Pa2H4Te3 in C2/m by r2SCAN meta-GGA → shortest Pa–H distance 2.14 angstrom, distance between nearest hydrogen atoms 2.18 angstrom, shortest H–Te distance 2.76 angstrom
Ir1 Mg1 in #12 by r2SCAN meta-GGA → distance between nearest iridium atoms 2.62 angstrom, shortest Mg–Ir distance 2.69 angstrom
Ba2RuZn4 in I4/mmm by r2SCAN meta-GGA → shortest Ru–Zn distance 2.36 angstrom, shortest Ba–Zn distance 3.41 angstrom
Pd in Im-3m by r2SCAN meta-GGA → distance between nearest palladium atoms 2.69 angstrom
Ga1 S1 Y3 in #11 by r²SCAN+rVV10 → shortest Y–S distance 2.72 angstrom, shortest Y–Ga distance 2.94 angstrom
Cl8 K1 Sr2 Ti1 in #10 by r²SCAN+U+rVV10 → shortest Ti–Cl distance 2.42 angstrom, shortest Sr–Cl distance 2.82 angstrom, shortest K–Cl distance 2.91 angstrom
Ca3HgBr8 in R-3m by r²SCAN+rVV10 → shortest Hg–Br distance 2.84 angstrom, shortest Ca–Br distance 2.87 angstrom
Ag2 Al10 Sr1 in #69 by r2SCAN meta-GGA → distance between nearest aluminum atoms 2.67 angstrom, distance between nearest silver atoms 2.70 angstrom, shortest Ag–Al distance 2.71 angstrom, shortest Sr–Al distance 3.34 angstrom
Ag8 In1 Mg2 in #44 by r2SCAN meta-GGA → distance between nearest silver atoms 2.77 angstrom, shortest Mg–Ag distance 2.77 angstrom, shortest Ag–In distance 2.86 angstrom
TlHI2 in P21/c by r²SCAN+rVV10 → shortest H–I distance 1.71 angstrom, shortest Tl–I distance 3.39 angstrom
Ir1 Rh5 Y6 in #65 by r2SCAN meta-GGA → shortest Y–Ir distance 2.95 angstrom, shortest Y–Rh distance 2.95 angstrom
Au1 Mo1 V2 in #129 by r2SCAN meta-GGA → shortest V–Mo distance 2.61 angstrom, shortest V–Au distance 2.71 angstrom